Co3CuAl4 (space group P2/m) (+1.2% uniaxial strain along [001]) was studied in PBEsol+DMFT, where its highest long-lived on-site d-electron moment in the paramagnetic (PM) phase equals 0.212 μB, its largest instantaneous d-shell magnetic moment equals 1.356 μB and its ratio of the quasiparticle effective mass to the band mass equals 1.391.

NbMnFeGa (space group P-43m) was studied in PBEsol+DMFT, where its highest long-lived on-site d-electron moment in the paramagnetic (PM) phase equals 1.759 μB, its largest instantaneous d-shell magnetic moment equals 2.625 μB and its ratio of the quasiparticle effective mass to the band mass equals 2.609.